Simulation summary

## InGaAs2 [Pmc21]
r2SCAN results
lattice constant a: 4.141 Å
lattice constant b: 7.206 Å
lattice constant c: 6.837 Å